## PdNi7Si8 (Cm), +1% biaxial strain in the (010) plane
MACE-MPA-0 (machine-learned potential) results
total energy per atom referenced to zero strain: 0.971 meV atom⁻¹
mean in-plane stress σ_∥ (positive = tensile): 1.251 GPa

## Cs2UO2I4 (C2/m)
BEEF-vdW results
bulk modulus: 9 GPa

## MnAg3Zn4 (P4/mmm)
MACE-MPA-0 (machine-learned potential) results
cell volume per atom: 15.5 Å³/atom

## Li2AlGaSe2Te2 (P1)
r2SCAN results
calculated E_gap: 1.02 eV

## Fe4ZnGa3 (R-3m)
BEEF-vdW results
magnetization M: 0.52 μB per atom

## tetragonal SrRuO3 (I4/mcm)
r2SCAN results
average DOS within approximately ±0.2 eV of the Fermi level: 0.249 states/eV per atom
degree of spin polarisation around E_F: -90.85 %

## Cr (P63/mmc)
rev-vdW-DF2+SOC results
average DOS within approximately ±0.2 eV of the Fermi level: 1.567 states/eV per atom

## Ba2AlO4 (I4/mmm)
HSE06 results
elastic constant C33: 150.7 GPa
elastic constant C44: 40.05 GPa
polycrystalline Poisson's ratio ν (Hill average): 0.281
isotropic aggregate V_P: 5.167 km/s
isotropic aggregate V_S: 2.854 km/s
Debye temperature from elastic constants: 387.6 K

## FePt3Zn2 (P4/mmm)
PBEsol+SOC results
magnetization M: 0.60 μB per atom

## PbO2 (Pnma), +1.5% biaxial strain in the (010) plane, other dimensions held
r2SCAN results
remark: doubtful: the average over energy may be far from the value at the Fermi level itself, and can even change the other way
average DOS within approximately ±0.4 eV of the Fermi level: 0.579 states/eV per atom

## SnSO3 (P21/m)
PBEsol results
lowest zone-center optical phonon frequency (negative if imaginary): 59.87 cm⁻¹
mean high-frequency relative permittivity: 4.574
static refractive index n(0) averaged over directions: 2.139

## Gd3Pt2AuIn3 (P-62m), on the lattice of La3Pt2AuIn3
v2-sregTM results
magnetization M: 2.42 μB per atom

## Mg2ZnO3 (I4/mmm), -0.5% (100) biaxial strain
MACE-MPA-0 (machine-learned potential) results
cell volume per atom: 9.8 Å³/atom

## Fe2Co3Pt (P-3m1)
r2SCAN+rVV10 results
average DOS within approximately ±0.2 eV of the Fermi level: 0.750 states/eV per atom
degree of spin polarisation around E_F: -66.42 %
maximum atom-resolved spin moment: 2.906 Bohr magnetons

## Sb2O3 (P-421c)
PBEsol results
average electron effective mass: 0.30 m_0

## Sc3Ag3CrSe8 (R-3m)
r2SCAN results
cell volume per atom: 22.6 Å³/atom

## trirutile ZnTa2O6, +1% (100) biaxial strain
r2SCAN results
median ħω of optical transitions: 7.133 eV
total energy per atom referenced to zero strain: 2.002 meV atom⁻¹
mean in-plane stress σ_∥ (positive = tensile): 2.899 GPa

## ordered Sr2.5Ca0.5Li2 (P4/mmm)
r2SCAN results
E_form: 0.01 eV/atom

## Na2AgAuTe2 (Ama2)
HSE06 results
remark: doubtful: it includes the strain energy of another functional's geometry
ΔE relative to the P-6m2 configuration: 1.732 meV atom⁻¹

## AcInOSe2 (P4/nmm)
HSE06 results
calculated smallest direct gap: 1.930 eV
m_h* (harmonic average over directions): 0.503 m_0

## C16H28CuN2O2 (C2/c), -2.25% (100) biaxial strain
HSE06+D3 results
maximum atom-resolved spin moment: 0.693 Bohr magnetons

## CsCl-type BaO (Pm-3m)
SevenNet-0 (machine-learned potential) results
cell volume per atom: 19.3 Å³/atom

## Cd8S5Se2Te (P3m1)
Stillinger-Weber (force field) results
remark: without LO-TO splitting
highest Γ-point phonon frequency: 370 cm⁻¹

## Pb2STe (R-3m)
SevenNet-l3i5 (machine-learned potential) results
cell volume per atom: 31.0 Å³/atom